| Compound | Case | Method | Remark | Result |
|---|---|---|---|---|
| α-cristobalite SiO2(101) with 4.9 single silanols per nm² | etch step (*O)SiF(CH3)2 + H2O(g) → *OH + SiF(CH3)2(OH)(g) (H2O breaking the last Si-O back bond), 1.63 nm² cell | r2SCAN+rVV10 | this method missed its lab check on barriers | activation energy Ea with respect to the adsorbed reactant state 1.56 eV; transition state energy ETS referenced to the free reactants 0.85 eV; reverse barrier from the adsorbed products 1.25 eV |
| otherwise bare Ge(001)-(2×1) | reaction Br* + H* → HBr(g) (recombinative desorption) at facing atoms of two dimer rows (Ge-Br and Ge-H), 2.56 nm² surface cell | RPBE//r2SCAN+rVV10 | r2SCAN+rVV10 missed its lab check on barriers; no saddle was found | barrier height 1.15 eV |
| otherwise H-terminated Si(001)-(2×1) | reaction P(SiH3)3(g) → P(SiH3)2* + SiH3* (dissociative adsorption) at neighbouring atoms of two dimers in one row (bare Si and bare Si), 2.36 nm² surface cell | HSE06-D3(BJ)//r2SCAN+rVV10 | r2SCAN+rVV10 missed its lab check on barriers; a lower path may exist | energy barrier measured from the adsorbed state 0.12 eV; relative energy of the transition state (zero = separated reactants) -1.74 eV; Ea,rev 1.43 eV |
| β-Si3N4(0001) with 6.0 NH2 and 6.0 NH per nm² | reaction N-H* + N-Zr(NMe2)3* → (N)2Zr(NMe2)2* + HNMe2 (later ligand exchange; following N-H* + Zr(NMe2)4 → N-Zr(NMe2)3* + HNMe2; the grafted Zr is bonded to one NH and one NH2 of the surface), 1.50 nm² cell | rev-vdW-DF2//r2SCAN+rVV10 | r2SCAN+rVV10 missed its lab check on barriers; may be largely strain | activation energy Ea 0.62 eV; reverse barrier from the adsorbed products 0.62 eV; overall ΔE‡ including the desorption step (greatest rise from any state to any that follows it) 0.65 eV |